Calculated properties

Task: estimate the PET-OMat-S (machine-learned potential) result for CoTiSi(001) surface [#62] (d_slab = 6.9 Å).
Answer: surface energy 2.51 J/m2

Q: What does WC give for MoNb(100) surface [#65] (d_slab = 6.5 Å) (remark: doubtful: it includes the strain energy of another functional's geometry)?
A: The surface energy is 3.41 J/m2.

Task: estimate the r2SCAN meta-GGA result for the (0001) surface of beta-Ge3N4 [P63/m] (4.6 Å film).
Answer: surface energy 2.37 J/m2

Q: What does r2SCAN meta-GGA give for cubic gallium phosphide(110) surface (d_slab = 15.4 Å)?
A: The surface energy is 0.92 J/m2.
Measurements on it find a surface energy of 1.9 J/m² (zinc-blende, (110) face).

Q: What does WC give for Ca2BaAs2(100) surface [#36] (d_slab = 9.3 Å) (remark: doubtful: it includes the strain energy of another functional's geometry)?
A: The surface energy is 0.76 J/m2.

Task: estimate the DFT (PBEsol) result for GaBAl2As2Sb2(010) surface [#8] (d_slab = 8.0 Å).
Answer: surface energy 0.63 J/m2

Q: What does RPBE give for the (001) surface of MnP-type NiSi [Pnma] (11.3 Å film) (remark: doubtful: it includes the strain energy of another functional's geometry)?
A: The surface energy is 1.91 J/m2.

Q: What does DFT (PBEsol) give for body-centered tetragonal indium(001) surface (d_slab = 11.3 Å)?
A: The surface energy is 0.50 J/m2.
Measurements on In (I4/mmm) find a mean surface energy of 0.63 J/m² (generally measured just below melting point).